Computed values

A thin film exposing the (110) face of HfPd$_{2}$Sn (thickness of about 9 Å, with substitution of the outermost Hf by Zr) was studied in HSE06, where its workfunction equals 4.07 eV.
the LaPdP(11$\bar{2}$0) surface [P6$_{3}$/mmc] (8.5 Å thick layer) was studied in PBEsol (remark: doubtful), where its workfunction equals 3.33 eV.
Within r2SCAN+rVV10, the (110) surface of CuAl4 [I4/mmm] (8.0 Å film) is found to have a workfunction of 4.50 eV.
the Ta$_{4}$Rh(110) surface [I4/m] (5.0 Å thick layer) was studied in HSE06, where its workfunction equals 4.04 eV.
Within PBEsol, the ZrVSe$_{4}$(100) surface [P2$_{1}$] (11.1 Å thick layer) (remark: doubtful: the cells may differ in a second way, such as a distortion that only some of them made, so their differences needn't come from the stated change) is found to have a workfunction of 5.25 eV.
Within r2SCAN, the Ag$_{8}$Sb(100) surface [I4/mmm] (17.4 Å thick layer) is found to have a workfunction of 4.03 eV.
Within HSE06, the CaTl$_{3}$(111) surface [Pm$\bar{3}$m] (11.0 Å thick layer) is found to have a workfunction of 3.60 eV.
Within vdW-DF3-opt2, the MgYZn(10$\bar{1}$0) surface [P$\bar{6}$2m] (12.9 Å thick layer) is found to have a workfunction of 3.35 eV.